Simulation summary

| compound | theory | remark | result |
|---|---|---|---|
| zinc silicon arsenide (100) (I-42d) with a zinc tin phosphide (100) (I-42d) overlayer, lattice match 3 | HSE06 | not checked against measurements | valence band offset ΔE_v (positive if lower in ZnSiAs2) -0.20 eV; conduction band offset ΔE_c (positive if lower in ZnSiAs2) -0.17 eV |
| Ni3Sn4/cadmium sulfide (10-10) | r2SCAN with HSE06 band edges | this method failed its lab check | electron injection barrier 0.45 eV; hole injection barrier 1.72 eV |